crystal & case & method & remark & result \\
\hline
beta-carborundum & complex formed by silicon-site aluminum and silicon-site aluminum (AlSi–AlSi), 3C polytype, charge -1, spin 1/2, about C2v symmetry, nucleus: Si with 4 C at 1.83 to 1.89 Å, 1.83 Å from the atom with the most spin, mean of 2 alike & PBEsol on HSE06 geometries & - & net spin within the atom's Voronoi cell 0.005 electrons \\
pristine (101) face of TiO$_{2}$ in the anatase structure & ordered monolayer of the carboxylic acid C12H24O3 (R-COOH → RCOO* + H*, R = 11-hydroxyundecyl, H* on a surface anion), 2.58 molecules per nm², 1 per cell & rev-vdW-DF2 & not checked against measurements & average reaction energy per adsorbate (uncoated surface and gas as reference, negative = favourable) -2.19 eV; grafting energy per unit area from the vapour onto the ungrafted surface (negative = favourable) -5.7 eV/nm² \\